Simulation summary

## As2CuY2 in P63/mmc, no. 194, (11-20)-oriented surface, 8.1 Å slab
DFT-LDA results
near-Fermi-level density of states (DOS, window half-width ≈ 0.2 eV): 0.546 states/eV per atom

## Co2Mn3 in C2/c, no. 15, (001)-oriented surface, 8.7 Å slab
DFT (PBEsol) results
remark: doubtful
near-Fermi-level density of states (DOS, window half-width ≈ 0.2 eV): 1.345 states/eV per atom
spin polarisation near the Fermi level: -5.41 %
largest on-site spin moment: 3.190 μ_B

## Al2MoRh3 in P4/mmm, no. 123, iron on the rhodium site (13-fold site), substitution level 1/12
DFT (r2SCAN) results
lattice parameter a: 2.871 Å
c-axis lattice parameter: 9.837 Å
average bond length at the dopant site (13 nearest neighbors): 2.698 Å
ΔV/V (per-atom volumes): -0.815 %

## Sr5O4 in I4/m, (100) surface, 8.2 Å film
DFT (r2SCAN) results
remark: doubtful
WF: 1.66 eV

## Fe2Pt9Sc in P4/mmm, no. 123, cobalt on the platinum site (site 4 of 4), dopant: Co, 11.1%
DFT (PBEsol) results
remark: not the ground state
near-Fermi-level density of states (DOS, window half-width ≈ 0.4 eV): 0.815 states/eV per atom
spin polarisation near the Fermi level: -21.41 %
cell spin magnetic moment: 10.11 μ_B
largest on-site spin moment: 3.296 μ_B

## Co6Cu in C2/m, no. 12, (001)-oriented surface, 7.3 Å slab
PBEsol+SOC results
near-Fermi-level density of states (DOS, window half-width ≈ 0.2 eV): 1.038 states/eV per atom
largest on-site spin moment: 1.796 μ_B
maximum absolute local orbital moment: 0.104 μ_B

## Cd3K3Na3Pb2S12Sn in C2, no. 5
TPSSh results
median energy of optical excitations: 6.278 eV

## C3Nb2V2 in C2/m, no. 12, (110)-oriented surface, 8.7 Å slab
PET-MAD-S 1.6 (machine-learned potential) results
surface energy per unit area: 3.19 J m-2

## Mg2Sc2Zr in I4/mmm, no. 139
OFR2 results
remark: doubtful: it includes the strain energy of another functional's geometry
formation enthalpy: -0.06 eV per atom

## perovskite BaO3Sn
vdW-DF-cx results
calculated largest energy gap near the Fermi level: 0.505 eV
calculated highest occupied to lowest unoccupied eigenvalue gap: 0.505 eV
measured: band gap = 3.0 eV

## Cd3Zn2S5 in C2, (100) surface, 13.4 Å film
DFT (PBEsol) results
CBM depth below vacuum: 4.90 eV

## GeSiSn2 in P-3m1, no. 164
DFT-LDA results
near-Fermi-level density of states (DOS, window half-width ≈ 0.4 eV): 0.255 states/eV per atom

## RhTa2Zr2 in I4/mmm, no. 139, (101)-oriented surface, 9.7 Å slab
hybrid DFT (HSE06) results
WF: 3.05 eV

## NNi3 in P6322, no. 182, (11-20)-oriented surface, 9.1 Å slab
r2SCAN+rVV10 results
remark: doubtful: it includes the strain energy of another functional's geometry
surface energy per unit area: 2.36 J m-2

## Pt3Te2 in R32
DFT (PBEsol) results
remark: without LO-TO splitting
highest phonon wavenumber at q = 0 (without LO–TO splitting): 187 cm^-1

## Chevrel-phase Mo6Se8Sr, tellurium on the selenium site (3-fold site), substitution level 1/16
PET-OMat-S (machine-learned potential) results
substitution energy E_sub: 0.95 eV

## Ga3Mn2 in P4/m, no. 83
DFT (r2SCAN) results
lattice parameter a: 6.094 Å
c-axis lattice parameter: 3.843 Å
density: 7.424 g cm⁻³
mean nearest-neighbour (NN) spacing: 2.611 Å
separation of the closest pair of atoms: 2.605 Å

## Se2Te in R-3m, no. 166, 2D form, 2 layers thick
HSE06+D3 results
calculated bandgap energy: 0.73 eV

## Pd2SbTe3 in P-3, no. 147, bismuth on the antimony site, substitution level 1/6
MS-PBEl results
remark: doubtful: it includes the strain energy of another functional's geometry
substitution energy E_sub: 0.13 eV

## Sc2FePd in P4/mmm
WC results
near-Fermi-level density of states (DOS, window half-width ≈ 0.4 eV): 0.537 states/eV per atom

## Ca2PdH4 in I4/mmm, neutral Ca vacancy, 35-atom cell, from the pure elements
OFR2 results
remark: doubtful: it includes the strain energy of another functional's geometry
ΔEf: 5.72 eV

## D022 Al3V in I4/mmm, no. 139, arsenic on the vanadium site, substitution level 1/9
rev-vdW-DF2 results
near-Fermi-level density of states (DOS, window half-width ≈ 0.4 eV): 0.355 states/eV per atom

## AgCs2F6Sc in Fm-3m, no. 225
DFT (r2SCAN) results
average volume per atom: 18.1 Å³/atom

## AlPdPt2Ti3Zn2 in Amm2, no. 38, neutral platinum antisite on the zinc site, 27 atoms/cell
DFT (PBEsol) results
near-Fermi-level density of states (DOS, window half-width ≈ 0.4 eV): 0.702 states/eV per atom

## Cu2GeSnY2 in P3m1, no. 156, neutral vacant tin site, pure-element reservoirs, 24-atom supercell
hybrid DFT (HSE06) results
remark: doubtful: it includes the strain energy of another functional's geometry
ΔEf: 3.20 eV

## CdGeK2Se4 in I-42m, no. 121, (100)-oriented surface, 7.9 Å slab
hybrid DFT (HSE06) results
calculated min. direct gap: 3.224 eV

## cubic CTi, chromium on the titanium site, dopant: Cr, 12.5%
r2SCAN+SOC results
near-Fermi-level density of states (DOS, window half-width ≈ 0.4 eV): 0.294 states/eV per atom
cell spin magnetic moment: 1.954 μ_B
largest on-site spin moment: 1.802 μ_B
maximum absolute local orbital moment: 0.021 μ_B

## Mn2FeRuNi2Ga2 in P-4m2
HISS results
near-Fermi-level density of states (DOS, window half-width ≈ 0.4 eV): 0.191 states/eV per atom
spin polarisation near the Fermi level: 37.41 %
largest on-site spin moment: 4.181 μ_B

## Br6Cs2MnSr in P-3m1, no. 164, neutral bromine interstitial, 30 atoms/cell
DFT (r2SCAN) results
calculated largest energy gap near the Fermi level: 1.742 eV
calculated highest occupied to lowest unoccupied eigenvalue gap: 0.098 eV

## CdFe2O4 in I41/amd, no. 141, neutral oxygen interstitial, 28 atoms/cell
r2SCAN+rVV10 results
cell spin magnetic moment: 0.000 μ_B
largest on-site spin moment: 4.025 μ_B

## NiO2Pt, (11-20) slab, ≈7-Å-thick layer with the outermost Ni substituted by Co, indices in the ordered crystal's lattice basis
DFT (PBEsol) results
total magnetic moment per atom: 0.17 Bohr magnetons per atom

## Al7Ba3Mg2 in R-3m, no. 166, silicon on the aluminum site (6-fold site), substitution level 1/28
TM results
remark: doubtful
substitution energy E_sub: -0.20 eV